First-principles data

compound & case & functional & largest F-Ti-O angle [degrees] \\
\hline
gaseous TiF4(thf)⁻ & doublet, anion of: tetrafluoro(tetrahydrofuran)titanium & ωB97X-D3(BJ) & 172 \\